Simulation summary

crystal; symmetry; system; theory; remark; isotropic ³¹P hyperfine coupling a [MHz]; axial ³¹P hyperfine coupling b (A∥ = a + 2b) [MHz]
zinc-blende GaP; F-43m; Te on P's site next to a vacancy of Ga, charge -1, spin 1/2, about Cs symmetry, nucleus: P with 4 Ga at 2.36 to 2.38 Å, 3.79 Å from the atom with the most spin; PBEsol on HSE06 geometries; "the isotropic part lacks core polarization; in a test radical the isotropic part was over 25% off the all-electron value"; 31.4; 14.4
zinc blende InP; F-43m, #216; sodium substitutional on indium, charge -1, spin 1/2, about C3v symmetry, nucleus: P with 4 In at 2.56 Å, 3.86 Å from the atom with the most spin, mean of 3 alike; DD-PBE0 on HSE06 geometries; the isotropic part lacks core polarization; 21.9; 19.8